{"formula": "free-standing ZrO2 slab (parent phase: non-polar orthorhombic Pbcn, orientation: (011), cation layers: 8)", "case": "indexing cell 5.0 Å × 5.6 Å × 5.2 Å, H2O uptake of 3 per 38 Å² per side", "xc": "r2SCAN+rVV10", "remark": "not checked against measurements; the Pbcn crystal isn't quite a minimum; sensitive to the arrangement of H", "interlayer separation Δz between cation planes 7 and 8 (plane 1 on the higher-vacuum-level side) [Å]": 1.869}
{"formula": "free-standing (112) slab of tetragonal (P42/nmc) HfO2 with 8 cation layers", "case": "Miller indices based on a 3.6 × 3.6 × 5.2 Å unit cell, replacement of 3 O with 2 N, 1 such per 36 Å² cell on each surface", "xc": "r2SCAN+rVV10", "remark": "not checked against measurements; the film left that phase as it relaxed, and what it became depends on the search", "interlayer separation Δz between cation planes 7 and 8 (plane 1 on the higher-vacuum-level side) [Å]": 1.475}
{"formula": "free-standing (001) slab of polar orthorhombic (Pca21) Hf0.5Zr0.5O2 with 12 cation layers", "case": "alternately stacked Hf and Zr planes, polar direction parallel to c, bare faces designated by the polarization of the bulk-truncated slab", "xc": "r2SCAN+rVV10", "remark": "not checked against measurements; the film left that phase as it relaxed, and what it became depends on the search", "interlayer separation Δz between cation planes 7 and 8 (plane 1 at the positive polar surface) [Å]": 2.648, "interlayer separation Δz between cation planes 8 and 9 (plane 1 at the positive polar surface) [Å]": 2.634, "interlayer separation Δz between cation planes 9 and 10 (plane 1 at the positive polar surface) [Å]": 2.642, "interlayer separation Δz between cation planes 10 and 11 (plane 1 at the positive polar surface) [Å]": 2.633, "interlayer separation Δz between cation planes 11 and 12 (plane 1 at the positive polar surface) [Å]": 2.658}